Simulation summary

GGA-PBEsol run on MgY4Se7 [#8], under uniaxial strain of +3% in the [010] direction finished: lowest optical phonon frequency at Γ (imaginary shown as negative) = 43.82 cm^-1